## Ta4 V3 in #191
r²SCAN results
density of states N(E) averaged over approximately EF ± 0.4 eV: 0.961 states/eV per atom